Computed values

LAK on r2SCAN geometries gives a Ga atom (bonded to 4 O; 3.30 Å from the defect) at interstitial H (charge -1; as a hydroxyl; nearest metals Ga at 2.6 Å, Ga at 2.6 Å, In at 2.6 Å, Ga at 2.6 Å and In at 2.7 Å) in amorphous In-Ga-Zn oxide (In:Ga:Zn = 3:2:1) (remark: such values missed their lab check; a learned potential made the glass; it may ionize in a larger cell; metals trap two of the electrons, and in HSE06 such forms are almost never as stable as charge +1) a ⁷¹Ga quadrupole coupling constant (C_Q) of -19.7 MHz.
r2SCAN with HSE06 band edges predicts that Re on Mg's site in MgZnO2 in Pmc21 (an ordered alloy) (remark: an unsure finite-size correction) has a ZPL energy for hole capture by the +2 charge state of 2.01 eV, a relaxation energy for hole capture in charge state +2 of 0.97 eV, an average phonon energy for hole capture in charge state +2 of 70 meV, a lower bound on the electron–phonon coupling strength (Huang–Rhys S) for hole capture at defect charge +2 of 13.8, a classical hole capture barrier from the configuration coordinate diagram (initial charge +2) of 0.28 eV and a free-to-bound emission linewidth at room temperature (hole capture in charge state +2) of 0.65 eV.
PBEsol ΔSCF on r2SCAN+rVV10 geometries gives an F atom (bonded to Mo; F-Mo 1.82 Å; one of 2 alike) of intact adsorbed MoF6 on pristine GaN(10-10) (coverage 1.01 × 10¹⁴ cm⁻²) (remark: its lab check passed, but had no case like this; less sure, as electrons probably drifted into a level that the hole pulls down) a F 1s BE (vs. E_vac of the adsorbate-free surface, one-point calibration to experiment) of 689.96 eV.
PBEsol predicts that a 4-atom Al cluster on TiN(111), with a full layer of F in the places of the next N (lowest form found, unreacted with the surface) (remark: the same calculation in r2SCAN+rVV10 missed its lab check; the intact adatom is only metastable; rests on an intact structure that is metastable against reacting with the surface; an idealized termination) has a −E_form per atom of the adsorbed cluster, relative to isolated adatoms (positive = stable) of 0.57 eV and a dissociation energy for loss of one atom as an isolated adatom of 1.19 eV.
harmonic transition-state theory on RPBE//rev-vdW-DF2 gives the reaction SiH3N(CH3)2* → SiH2N(CH3)2* + H* on Si-terminated MnP-type RhSi(011) (axes b < a < c) precovered with 3.8 PF3 per nm² (A = 1.58 nm²) (remark: the layer rearranges into a higher form than its reference, and a lower one may exist; may be too fast, as any rise to the separated fragments isn't counted) a log10 of the reactive sticking coefficient at 300 °C, neglecting site blocking by the layer of -15.6.
RPBE on r2SCAN geometries gives Cu on Ni's site in Ni2Al3 in P-3m1 (rich limits set by the pure elements or spontaneous vacancies, ignoring other compounds) (remark: not checked against measurements) a dissolution energy of Cu from bulk Cu (Ni-rich) of 0.81 eV and a dissolution energy of Cu from bulk Cu (Al-rich) of -0.68 eV.
HSE06 on r2SCAN geometries predicts that InAlP2:Zn (P-4m2, [Zn] = 6.8×10²⁰ cm⁻³, 6.25% of In sites) (atomically ordered alloy, neutral dopants on a regular lattice, r2SCAN cell of the dopant-free crystal, SOC off) (remark: this method missed its lab check) has a hole optical effective mass of 0.623 m0 and a Drude plasma frequency of 1.23 eV.
HISS predicts that a Si vacancy near the interface of SiO2 on relaxed Si0.5Ge0.5(001) (8.9 Å into the Si0.5Ge0.5 from interface 2, at a site bonded to 2 Ge + 2 Si) (remark: one site in one model; not converged with the cell's size; the same calculation in HSE06 missed its lab check) has a 0/-1 CTL relative to the Si0.5Ge0.5 VBM of 0.68 eV and a -1/-2 CTL relative to the Si0.5Ge0.5 VBM of 0.79 eV.
harmonic transition-state theory on r2SCAN+rVV10//rev-vdW-DF2 gives the reaction Al(N(CH3)2)3Cl* → Al(N(CH3)2)3* + Cl* on Al/Cu-terminated θ-CuAl2(101) (remark: the same calculation in rev-vdW-DF2 missed its lab check on barriers) a common logarithm of the rate constant of the back reaction in s⁻¹ per site, at 300 °C and unit coverages of 3.6.
PBEsol on r2SCAN geometries gives niobium diffusing by the vacancy mechanism in titanium disilicide in Cmcm (substituting for Ti, with an Ti vacancy partner, cell setting a < c < b) (remark: not checked against measurements; an upper bound; activation energies built on it missed their lab check) a diffusion barrier along [100] of 5.69 eV, an upper limit of the migration energy within the (010) plane of 5.69 eV, an upper bound on the 3D migration barrier of 7.55 eV and a highest saddle-point energy for solute jumps, relative to the most stable solute–vacancy pair of 4.49 eV.
r2SCAN molecular dynamics predicts that the recoil ejection of Ge from the surface of initially bare Ge(100), with buckled dimers (p(2×2)), then modified (added O: 3.1 per nm²) (kick along the outward normal to the Ge atom, which has 1 Ge-Ge and 3 Ge-O bonds to the surface and is outermost, 1.28 nm² cell at 0 K, one trajectory after a recoil of 4.322 eV) (remark: may be off, as the trajectory didn't conserve energy well) has a change in potential energy ΔU at t = 16.39 fs of 0.89 eV, a change in potential energy ΔU at t = 34.39 fs of 1.65 eV, a change in potential energy ΔU at t = 58.39 fs of 2.27 eV, a change in potential energy ΔU at t = 88.39 fs of 2.72 eV, a change in potential energy ΔU at t = 124.39 fs of 3.13 eV and a change in potential energy ΔU at t = 169.39 fs of 3.44 eV.
r²SCAN predicts that mode I cleavage on (110) in ruthenium dioxide in P42/mnm (rutile phase) (remark: this method missed its lab check; leaves out plastic flow and lattice trapping) has a Griffith K_Ic for the least tough crack-front direction of 0.80 MPa m^0.5 and an ideally brittle (Griffith) mode I toughness, maximised over crack front orientation of 1.08 MPa m^0.5.